1. ordered Cd0.25Hg0.75Se0.25Te0.75 in Amm2, #38: PBEsol+D3(BJ) ΔEf -0.13 eV per atom
2. ZrLi2P2 in P-3m1, #164: DFT (PBEsol) bulk modulus 70 GPa
3. ordered ScZrSi0.5Ge1.5As2 in Fmm2, #42: PET-MAD-S 1.6 (machine-learned potential) volume 19.0 A^3/atom
4. AlCd2LiSe4 in I-42m, #121: N12 electron effective mass 0.17 mₑ
5. HgLiFrSe2 in I-4m2, #119: mBEEF volume 30.1 A^3/atom
6. B2NP in Pmn21, #31, under +3.6% shear between [100] and [010]: GFN1-xTB (tight binding) elastic strain energy 6.700 meV atom⁻¹, shear stress τ 6.758 GPa
7. InKF2Cl2 in P4/mmm, #123: DFT (r2SCAN) hole effective mass mh* harmonically averaged over directions 0.861 mₑ, median optical transition energy E_med 10.76 eV
8. HfAu2Al in P63/mmc: r2SCAN+SOC D(E) averaged from about 0.2 eV below to about 0.2 eV above EF 0.447 states/eV per atom
9. PrNaSe2 in R-3m, #166: DFT (PBEsol) ΔEf -1.63 eV per atom
10. AgPt4Sr in F-43m, #216: optB88-vdW D(E) averaged from about 0.2 eV below to about 0.2 eV above EF 0.618 states/eV per atom
11. Ag5Ba in P6/mmm, #191: hybrid DFT (HSE06) ΔEf -0.16 eV per atom
12. Au3TlTiS4 in P-43m: DFT (r2SCAN) electron effective mass 0.33 mₑ
13. cobalt digermanide in Pnnm, #58: hybrid DFT (HSE06) volume 14.8 A^3/atom
14. Pd2Pt in Cmcm, #63, [001] axis strained uniaxially by -3%: DFT (r2SCAN) maximum first-shell bond length around platinum 2.850 Å, ⟨ε⊥⟩ 1.448 %
15. RuLu2Ca in P4/mmm, #123: hybrid DFT (HSE06) D(E) averaged from about 0.2 eV below to about 0.2 eV above EF 0.414 states/eV per atom
16. Cd3Zn3S2Se4 in P3m1, +0.8% uniaxial strain along [1-100]: M06-SX theoretical lowest direct band-gap energy E_dir 1.862 eV
17. ZnNaCs2F6 in Fm-3m, #225: DFT (r2SCAN) (remark: without LO-TO splitting) highest Γ-point phonon frequency 408 cm-1
18. Ca4GeP in P4/mmm: DFT (PBEsol) volume 27.7 A^3/atom
19. ThNa2As2 in P-3m1, #164, -1.2% isotropic strain within the (11-20) plane: DFT (r2SCAN) volume 25.9 A^3/atom
20. MoTiSi in Fmmm, #69, keeping the ZrMoSi lattice: DFT (PBEsol) bulk resistivity at room temperature 72.4 micro-ohm cm
21. CaF2 in Fm-3m, +2% uniaxial strain along [110]: WC theoretical bandgap energy 7.20 eV; vs lab value: unstrained CaF2 (Fm-3m): band gap = 12.2 eV
22. ZrCaSb in P4/nmm, #129: DFT (PBEsol) elastic stiffness coefficient c33 116.9 GPa, elastic stiffness coefficient c44 35.18 GPa, directionally averaged bare plasma frequency 2.711 eV, Drude plasma frequency for light polarized in the basal plane 3.279 eV, bulk resistivity × MFP, directional mean 32.70 10⁻¹⁶ Ω m², bulk resistivity × MFP, basal plane 22.35 10⁻¹⁶ Ω m²
23. Al4Ti2La in I4/mmm, #139: MACE-MPA-0 (machine-learned potential) ΔEf -0.40 eV per atom
24. Ti2HfN2 in C2/m, #12: r2SCAN-L volume 12.3 A^3/atom